Simulation summary

Calculations on PbCdO3·H2O (Amm2) with r2SCAN yield a volume per atom of 11.8 A^3/atom.